DFT results

compound  symmetry  case  method  remark  result  experiment
La4SnPTe2  P2/m, monoclinic  -  r²SCAN  -  average DOS within approximately ±0.2 eV of the Fermi level 0.325 states/eV per atom  -
CeIr3B  Pm-3m, cubic  -  LDA  doubtful: the average over energy may be far from the value at the Fermi level itself, and can even change the other way  average DOS within approximately ±0.2 eV of the Fermi level 2.469 states/eV per atom  -
La2NiCuGe4  Amm2, orthorhombic  -  LDA  -  average DOS within approximately ±0.2 eV of the Fermi level 0.355 states/eV per atom  -
hexagonal VSi2  -  -  MGGAC  -  average DOS within approximately ±0.2 eV of the Fermi level 0.498 states/eV per atom  -
Sc4Pt2PdNi  R-3m, rhombohedral  -  BEEF-vdW  -  average DOS within approximately ±0.2 eV of the Fermi level 0.697 states/eV per atom  -
HgCrF6  R-3  -  AM05  -  average DOS within approximately ±0.2 eV of the Fermi level 0.802 states/eV per atom; spin polarization ratio near the Fermi energy 100 %; largest atomic spin magnetic moment 1.858 μB  -
Cd2Zn3Ga3  R32, rhombohedral  -  r²SCAN  doubtful  average DOS within approximately ±0.2 eV of the Fermi level 0.325 states/eV per atom  -
NbO2  I41/amd, tetragonal  -  r²SCAN  -  average DOS within approximately ±0.2 eV of the Fermi level 0.241 states/eV per atom; G_VRH 101.1 GPa; polycrystalline Young's modulus (Hill) 259.5 GPa; relative total energy (I41/a phase taken as zero) 68.75 meV/atom; Hill-averaged Poisson ratio 0.284; polycrystalline longitudinal sound velocity 7.566 km s⁻¹  NbO2 (tetragonal, I41/a): shear modulus = 97.19 GPa (296 K, Hill average from single-crystal constants, ultrasonic pulse), Poisson's ratio = 0.318 (298 K, Hill average from single-crystal constants, ultrasonic pulse), longitudinal speed of sound = 7.832 km/s (296 K, Hill average from single-crystal constants, ultrasonic pulse)
HfPd2Cu  Pmmn, orthorhombic  -  r²SCAN  -  average DOS within approximately ±0.2 eV of the Fermi level 0.385 states/eV per atom; relative total energy (I4/mmm phase taken as zero) 12.67 meV/atom  -
ScTe  P63/mmc  +2% biaxial strain in the (0001) plane  LDA  -  average DOS within approximately ±0.2 eV of the Fermi level 0.540 states/eV per atom; E_strained − E_unstrained 5.148 meV/atom; average in-plane stress (σ_xx + σ_yy)/2 (tensile > 0) 1.758 GPa  -
Sr3RuO6  C2/m, monoclinic  -1.5% [100] uniaxial strain  PBEsol  -  average DOS within approximately ±0.2 eV of the Fermi level 0.487 states/eV per atom; spin polarization ratio near the Fermi energy 92.78 %; largest atomic spin magnetic moment 1.269 μB; E_strained − E_unstrained 1.524 meV/atom; applied uniaxial stress (σ > 0 for tension) -2.135 GPa  -
Sr2ZrTaO6  Fm-3m  -1.5% uniaxial strain along [110]  HSE06  -  average DOS within approximately ±0.2 eV of the Fermi level 0.175 states/eV per atom  -
TaTi2S2Se4  P3m1, trigonal  -  rev-vdW-DF2  -  average DOS within approximately ±0.2 eV of the Fermi level 0.422 states/eV per atom  -
AlCu5  P2/m, monoclinic  -  HSE12s  -  average DOS within approximately ±0.2 eV of the Fermi level 0.199 states/eV per atom  -
MoTiCSi  R3m, rhombohedral  -  TPSS  -  average DOS within approximately ±0.2 eV of the Fermi level 0.762 states/eV per atom; mean Fermi velocity ⟨v_F⟩ 3.432 10⁵ m/s  -
AuCuO2  R-3m, rhombohedral  -  HSE06  -  average DOS within approximately ±0.2 eV of the Fermi level 0.331 states/eV per atom; mean Fermi velocity ⟨v_F⟩ 4.632 10⁵ m/s  -
A15 Ti3Ir  Pm-3n  -  LDA  -  average DOS within approximately ±0.2 eV of the Fermi level 1.399 states/eV per atom  -
Pd7Sn3  C2/m, monoclinic  ε_biax = +2% in the (001) plane  PBEsol  -  average DOS within approximately ±0.2 eV of the Fermi level 0.434 states/eV per atom; E_strained − E_unstrained 8.928 meV/atom; average in-plane stress (σ_xx + σ_yy)/2 (tensile > 0) 3.790 GPa  -
SrLaPt2P2  P-3m1, trigonal  +2% (0001) biaxial strain, out-of-plane dimension fixed  r²SCAN  -  average DOS within approximately ±0.2 eV of the Fermi level 0.206 states/eV per atom; average in-plane stress (σ_xx + σ_yy)/2 (tensile > 0) 5.625 GPa  -
V2Cr3  I4/mmm, tetragonal  ε_biax = -2% in the (001) plane  r²SCAN  -  average DOS within approximately ±0.2 eV of the Fermi level 0.627 states/eV per atom; E_strained − E_unstrained 15.90 meV/atom; average in-plane stress (σ_xx + σ_yy)/2 (tensile > 0) -10.70 GPa  -
Pt4Al5Ge  Cmmm, orthorhombic  -  rMS-RPBEl  -  average DOS within approximately ±0.2 eV of the Fermi level 0.295 states/eV per atom  -
RuPd3  Pm-3m  -  LDA (VWN)  -  average DOS within approximately ±0.2 eV of the Fermi level 1.588 states/eV per atom  -
Sc3AuGa3Ge2  P-62m, hexagonal  with the lattice vectors of Sc3NiGa3Ge2  r²SCAN  -  average DOS within approximately ±0.2 eV of the Fermi level 0.512 states/eV per atom  -
TiPt2SSe5  P3m1, trigonal  +3% (0001) biaxial strain, out-of-plane dimension fixed  rev-vdW-DF2  -  average DOS within approximately ±0.2 eV of the Fermi level 0.283 states/eV per atom; E_strained − E_unstrained 20.49 meV/atom; average in-plane stress (σ_xx + σ_yy)/2 (tensile > 0) 5.030 GPa  -
Sn2Pb3Si3  Amm2  -1.5% biaxial strain in the (001) plane  TM  doubtful: the k-mesh, or the interpolation on it, may be too coarse  average DOS within approximately ±0.2 eV of the Fermi level 0.140 states/eV per atom  -
NbV5  Cmmm  -1% biaxial strain in the (001) plane  EV93  -  average DOS within approximately ±0.2 eV of the Fermi level 1.686 states/eV per atom  -
Zn2LaSi2  P4/mmm, tetragonal  with the lattice vectors of Mg2LaSi2  r²SCAN  -  average DOS within approximately ±0.2 eV of the Fermi level 0.298 states/eV per atom  -
CuBi2PtO6  R3, rhombohedral  -  r2SCAN-L  -  average DOS within approximately ±0.2 eV of the Fermi level 0.396 states/eV per atom; spin polarization ratio near the Fermi energy -94.12 %; largest atomic spin magnetic moment 0.524 μB  -
Mg2HfZrCo2Ga2  P-4m2, tetragonal  with the lattice vectors of Mg2HfZrRh2Ga2  GAM  -  average DOS within approximately ±0.2 eV of the Fermi level 0.744 states/eV per atom; spin polarization ratio near the Fermi energy -43.51 %; largest atomic spin magnetic moment 1.497 μB  -
WNi4Al3  I4/mmm, tetragonal  +2% [001] uniaxial strain  r2SCAN+rVV10  -  average DOS within approximately ±0.2 eV of the Fermi level 0.534 states/eV per atom; E_strained − E_unstrained 2.022 meV/atom; applied uniaxial stress (σ > 0 for tension) 2.576 GPa  -
TaHf6  I4/mmm, tetragonal  -  r2SCAN+SOC  doubtful  average DOS within approximately ±0.2 eV of the Fermi level 1.403 states/eV per atom  -
PdCu2In2  R-3m  -  HSE03  -  average DOS within approximately ±0.2 eV of the Fermi level 0.239 states/eV per atom  -